DFT results

PET-MAD-S 1.6 (machine-learned potential) predicts that ordered Fr₂PdSb₀.₂₅P₀.₇₅ (space group Imm2) (remark: without LO-TO splitting) has a highest-frequency Γ mode without LO–TO splitting of 351 1/cm.